Simulation summary

compound; case; theory; remark; O 1s core-level shift (CLS) from the mean O binding energy in the pristine film [eV]
a-InGaZnO4 model prepared by cooling at 270 K/ps; O atom (neighbours In at 2.11 Å (which has 5 O), In at 2.25 Å (6 O), In at 2.27 Å (6 O), In at 2.39 Å (6 O)), sample 3, generated by quenching, no defect introduced; LAK ΔSCF on r2SCAN geometries; "not checked against measurements; a learned potential made the glass"; -0.30